First-principles data

GGA-PBEsol gives Cs2SnH6 in Fm-3m a bulk modulus of 15 GPa.
BEEF-vdW predicts that cubic Fe2CoGe in #216 has a bulk modulus of 185 GPa.